Y-doped wurtzite ZnO with Y on 8.33% of cation sites and charge-compensating vacancies on 4.17% of cation sites, stress-free, one quasi-random Zn42Y4O48 cell by r²SCAN+rVV10 -> CN_eff(Zn) 4.0, average bond length of Zn 1.969 angstrom, CN_eff(Y) 4.6, average bond length of Y 2.211 angstrom, CN_eff(O) 3.8, average bond length of O 1.981 angstrom
layer of adsorbed N atoms on Mo/Si-terminated tetragonal MoSi$_2$(110), 1.25 nm² cell by harmonic free energies on rev-vdW-DF2 (remark: not checked against measurements; rough, and ignores reactions; a lower bound, as no denser layer was counted) -> equilibrium adlayer density at 200 °C in 10 Pa N$_2$ 2.4 per nm², equilibrium adlayer density at 300 °C in 10 Pa N$_2$ 2.4 per nm², equilibrium adlayer density at 400 °C in 10 Pa N$_2$ 2.4 per nm²
the Σ5 (201) twin boundary in B20 CoSi by RPBE (remark: not checked against measurements) -> separation energy 2.86 J/m^2
reaction Mo((CH3)3CN)2(N(CH3)2)2* + H* → Mo((CH3)3CN)2(N(CH3)2)* + HN(CH3)2* on Si-terminated Mo3Si(110) by rev-vdW-DF2 (remark: this method missed its lab check; a lower path, on which other bonds change too, may exist) -> ΔE‡ from the separately adsorbed reactants 1.15 eV
a-HfO$_2$ (6.7 OH/nm²), HfI4 adsorbed on a full inhibitor layer of butanethiol (bound by BuSH + OH* → C4H9S* + H2O; 3.3 per nm²), 1.19 nm² cell by transition-state theory on rev-vdW-DF2//r²SCAN+rVV10 (remark: not checked against measurements; one patch of a glass that a learned potential made; with estimated vibrations) -> activation energy of non-dissociative desorption at 250 °C (Arrhenius) 0.97 eV, log10 of the rate constant for non-dissociative desorption in s⁻¹ at 150 °C 7.3, log10 of the rate constant for non-dissociative desorption in s⁻¹ at 250 °C 9.5, log10 of the rate constant for non-dissociative desorption in s⁻¹ at 350 °C 11.0
B1 ScAs, r2SCAN structure by LAK -> ballistic conductance per unit area across the (001) plane 0.128 ×10¹⁵ S/m², ballistic conductance per unit area across the (110) plane 0.131 ×10¹⁵ S/m², ballistic conductance per unit area across the (111) plane 0.133 ×10¹⁵ S/m²
aqueous oxidation of the Si-Si bond of Si(SiH3)2(OH)-SiH3 (a cluster model of silicon) by peracetic acid with HF, 3 further explicit waters, etchant at 1 mol/L, its parts already together, multistep oxidation by ωB97M-V/SMD//B3LYP-D4 (remark: this method missed its lab check) -> Gibbs energy of activation at 25 °C taken as the largest increase from the reactants or any preceding minimum 87.9 kJ mol⁻¹, log₁₀(k$_{TST}$/s⁻¹) per bond (25 °C, [preassociated etchant] = 1 M) -2.6
lone bismuth atom on a free-standing one-layer 1T-TiS$_2$ membrane with one missing S atom in the top face, where it lands from below by r²SCAN+rVV10 (remark: this method missed its lab check) -> height relative to the layer mid-plane (negative below) -3.13 angstrom
MoOCl$_4$ on θ = 0.25 ML O (hcp hollows, 2×2) on Ru(0001), coverage 0.99 per nm², intact by vdW-DF2 (remark: at best metastable, as a reacted form is lower in r2SCAN+rVV10) -> shortest adsorbate–surface Mo–O distance 2.12 angstrom
amorphous In-Ga-O with In:Ga = 1:5, O atom (bonded to 3 Ga; 2.65 Å from the defect) at an O vacancy holding two H (charge 0; as two H on metals; the missing O was bonded to 3 Ga; nearest metals Ga at 2.0 Å, Ga at 2.0 Å, Ga at 2.5 Å, Ga at 3.2 Å and Ga at 3.6 Å) by LAK on r²SCAN geometries (remark: such values missed their lab check; a learned potential made the glass) -> NQCC C_Q for ¹⁷O 5.25 MHz
reaction step from IrF$_6$* and BH$_2$* to IrF$_5$* and BH$_2$F* on the Ir(211) facet by harmonic transition-state theory on optB88-vdW//rev-vdW-DF2 (remark: the same calculation in rev-vdW-DF2 missed its lab check on barriers; a bond is so stretched that an adsorbate may be little more than its pieces; DFT didn't follow the whole path; further bonds break past the saddle) -> log10 of the backward rate constant in site⁻¹ s⁻¹ at 300 °C and unit coverages -3.9
electron-induced loss of a singly charged iodine cation from gas-phase MgI$_2$ leaving neutral MgI and 2 free electrons by B2GP-PLYP-D3(BJ)//ωB97X-D3(BJ) (remark: not checked against measurements) -> reaction threshold energy from thermochemistry at 0 K 13.59 eV
GaAs, substitutional Ni on the Ga site (Ni$_\text{Ga}$), charge -1, 2 unpaired electrons by DFT-r2SCAN -> off-centre shift of nickel relative to the lattice site 0.09 angstrom
atomic H adsorbed on amorphous Si3N4 with 4.3 F and 4.3 NH per nm², coverage 0.86 per nm² by r²SCAN+rVV10 (remark: one small patch, and a learned potential made the glass; the surface is metastable, as it has a lower form) -> energy cost of deforming the surface to its adsorbed geometry 2.14 eV, E$_{int}$ between the deformed adsorbate and surface -2.90 eV, nonlocal dispersion component of E$_{ads}$ -0.04 eV, change in vibrational zero-point energy (ZPE) due to adsorption 0.34 eV, highest harmonic wavenumber of the adsorbate 3311 cm-1
cubic Cu (space group Fm-3m), freestanding 0.62 nm (111) film, 3 atomic layers, with 9 F atoms/nm² adsorbed in an ordered layer on the top face by DFT-r2SCAN -> separation of atomic planes 1 and 2 from the top after relaxation 2.041 angstrom, separation of atomic planes 2 and 3 from the top after relaxation 2.051 angstrom
α-cristobalite SiO$_2$(101) at a coverage of 4.9 NH$_2$ nm⁻², band of the N-H stretch of NH bonded to Hf and Si (one mode per cell) at the reacting site after the step N-H* + Hf(NEtMe)4 → N-Hf(NEtMe)3* + HNEtMe, 1.6 nm² cell by rev-vdW-DF2 (remark: not checked against measurements; one of several forms of this termination; the product may have lower forms) -> IR intensity per cell with the field normal to the surface 1.2 km/mol
reaction Rh(C2H4)2(acac)* → Rh(C2H4)(acac)* + C2H4* on Rh(211), acac: acetylacetonate by harmonic transition-state theory on RPBE//rev-vdW-DF2 (remark: DFT didn't follow the whole path) -> log10(k$_1$/s⁻¹), forward step, T = 200 °C 10.0, log10(k$_1$/s⁻¹), forward step, T = 300 °C 10.7, log10(k$_1$/s⁻¹), forward step, T = 400 °C 11.1, log10 of the backward rate constant in site⁻¹ s⁻¹ at 300 °C and unit coverages -3.2, common logarithm of the reaction probability per molecule striking the surface from the gas at 300 °C -8.4
zinc-blende SiGe (space group F-43m), Cu on Si's site, an ordered alloy, in its lowest form at each charge by DFT-HSE06 (remark: the spin is unsure; not checked against measurements) -> acceptor ionization energy (0/-1) 0.30 eV, pressure derivative of the (0/-1) level position above the valence-band maximum -10 meV/GPa, pressure dependence of the (0/-1) level depth below E$_C$, d(E$_C$ − E$_T$)/dP -7 meV/GPa
amorphous In-Ga-Zn oxide (In:Ga:Zn = 5:1:3), Zn atom (neighbours O at 1.87, 1.94 and 2.02 Å; nearest metal Ga at 2.63 Å; 1.96 Å from the defect) at an O vacancy (charge +1; the missing O was bonded to 2 In, 1 Ga and 1 Zn; nearest metals Ga at 1.8 Å, Zn at 2.0 Å, In at 2.5 Å, In at 3.0 Å and Ga at 3.5 Å) by LAK on r²SCAN geometries (remark: a learned potential made the glass; this form is never the stable one in HSE06) -> l = 0 component of the spin population in the atom's PAW augmentation sphere 0.029 electrons, p-electron spin moment of the atom within its PAW sphere 0.056 electrons, net spin of d character in the atom's projector augmented-wave sphere 0.021 electrons
amorphous 1:1:2 indium-gallium-zinc oxide, O atom (bonded to 1 In, 1 Ga and 2 Zn; to 1 In, 1 Ga and 1 Zn without the defect; 3.56 Å from the defect) at interstitial H (charge -1; as a hydroxyl; nearest metals Zn at 2.4 Å, Zn at 2.5 Å, Zn at 2.6 Å, In at 2.8 Å and Zn at 3.1 Å) by DFT-r2SCAN (remark: such values missed their lab check; a learned potential made the glass; it may ionize in a larger cell; metals trap two of the electrons, and in HSE06 such forms are almost never as stable as charge +1) -> NQCC C_Q for ¹⁷O 1.63 MHz, EFG asymmetry parameter η 0.35
hydrogenated amorphous silicon-carbon alloy (a-SiC:H) with 42 at.% H (model composition Si$_{40}$C$_{44}$H$_{60}$), one He atom, at one cell's bottleneck, centred 1.22 Å from the nearest atom of the undisturbed glass, closest contact He to H 2.04 Å by transition-state theory on r²SCAN+rVV10 (remark: not checked against measurements; the glass is a bond-switching model; uncertain by an order of magnitude or more; a real film may be far more permeable) -> log₁₀[P/(mol m⁻¹ s⁻¹ Pa⁻¹)] (that cell, dilute gas, 25 °C) -18.3, log₁₀[P/(mol m⁻¹ s⁻¹ Pa⁻¹)] (that cell, dilute gas, 200 °C) -16.4, log₁₀[P/(mol m⁻¹ s⁻¹ Pa⁻¹)] (that cell, dilute gas, 400 °C) -15.4
aqueous conversion of [Mn(NH3)3(H2O)3]²⁺ (octahedral, sextet) to [Mn(NH3)3(H2O)2]²⁺ (trigonal bipyramidal, sextet), balanced by liquid water by LC-ωPBE-D3(BJ)/SMD//B3LYP-D4 with no outer waters (remark: not checked against measurements) -> Gibbs energy change under standard-state conditions at 25 °C 4.9 kJ mol⁻¹
amorphous Al2O3 on amorphous InGaZnO4, Zn atom (bonded to 4 O at 1.90 to 2.12 Å; 3.5 Å into the amorphous InGaZnO4 from the interface) in a stack by DFT-HSE06 (remark: one small model of the interface) -> ground-state IAO charge of Zn 1.49 e
gas-phase dissociative electron attachment e⁻ + Ti(NH2)2(NMe2) → Ti(NH2)2 + NMe2⁻ by CCSD(T)//ωB97X-D3(BJ) (remark: not checked against measurements) -> reaction threshold energy from thermochemistry at 0 K 3.35 eV
an isolated pair of neutral Rb and La atoms, lowest electronic state found, positive if the La end is positive by scalar-relativistic r²SCAN -> dipole moment at a separation of 0.8 Å 0.55 D, dipole moment at a separation of 0.9 Å 0.77 D, dipole moment at a separation of 1 Å 1.84 D, dipole moment at a separation of 1.1 Å 2.37 D, dipole moment at a separation of 1.2 Å 3.25 D, dipole moment at a separation of 1.3 Å 1.56 D
gaseous PtI2, name: platinum diiodide by binary-encounter-Bethe (BEB) theory on Hartree-Fock orbitals with an ωB97M-V threshold (remark: not checked against measurements; its ionization threshold is unsure; Hartree-Fock's electronic state may differ from DFT's) -> total electron-impact ionization cross section at 10 eV 0.432 Å², total electron-impact ionization cross section at 12 eV 1.72 Å², total electron-impact ionization cross section at 15 eV 4.51 Å², total electron-impact ionization cross section at 20 eV 8.35 Å², total electron-impact ionization cross section at 30 eV 12.7 Å², total electron-impact ionization cross section at 50 eV 15.4 Å²
OAc-loss channel giving rearranged [Cu(OAc)]⁻ in gas-phase DEA to Cu(OAc)$_2$ by ωB97M-V//ωB97X-D3(BJ) (remark: not checked against measurements) -> reaction threshold energy from thermochemistry at 0 K 2.59 eV
bare NiSi (010) substrate (Pnma axes, b < a, c), surface Ni atom (bonded to H and 5 Si, and to Si of the adsorbate; 0.2 Å above the adsorbate-free surface's top heavy atom) beside intact adsorbed SiH3, coverage 0.89 per nm² by PBEsol ΔSCF on r²SCAN+rVV10 geometries (remark: its lab check passed, but had no case like this; the thin slab distorts; the surface is metastable, as it has a lower form; at best metastable, as a reacted form is lower) -> Ni 2p3/2 binding energy shift relative to the substrate peak -0.51 eV
reactant complex of the gas-phase oxidative addition Ir(acac)(CO) + H2O → IrH(acac)(OH)(CO), singlet; acac: acetylacetonate by ωB97X-D3(BJ) -> O-H bond length (bond that breaks during the reaction) 0.97 angstrom, Mayer bond order of the O–H bond broken in the reaction 0.94, Ir–O distance (bond formed in the reaction) 2.13 angstrom, Mayer bond order of the Ir–O bond formed in the reaction 0.42, Ir–H distance (bond formed in the reaction) 2.49 angstrom, Mayer bond order of the Ir–H bond formed in the reaction 0.00
(001) face of silicon (2×1 structure, rest of the surface covered with H), band of the scissor of SiH2 bonded to Cl and Ge (one mode per cell) at the reacting site after the step SiH2Cl2(g) → SiH2Cl* + Cl* (at neighbouring atoms of two dimers in one row (bare Ge and bare Ge)), 2.4 nm² cell by rev-vdW-DF2 (remark: the product may have lower forms) -> harm. freq. 888 cm-1
reaction Mo(N(CH3)2)(NH2)* → Mo(N(CH3)2)* + NH2* on Mo/N-terminated β-Mo2N(001) by rev-vdW-DF2 (remark: this method puts whole depositions too far uphill) -> reaction energy with each species adsorbed separately 0.90 eV
gas-phase DEA channel AlCl(PH$_3$) + e⁻ → AlCl⁻ + PH$_3$ by B2GP-PLYP-D3(BJ)//ωB97X-D3(BJ) (remark: not checked against measurements) -> reaction threshold energy from thermochemistry at 0 K 0.03 eV